Calculated properties

Within optB88-vdW//rev-vdW-DF2, CH₃CH* → CH₃* + CH* on Rh(100) (remark: not checked against measurements) is found to have a Δ_rE for separately adsorbed species of -0.43 eV.
Within rev-vdW-DF2, cyclo[CCCHCHCHCH]_ads → cyclo[CCCCHCHCH]_ads + H_ads at the Si/Ti-terminated Ti₅Si₃(0001) surface (remark: not checked against measurements; the program warned about an electronic state) is found to have a Δ_rE for separately adsorbed species of -0.85 eV.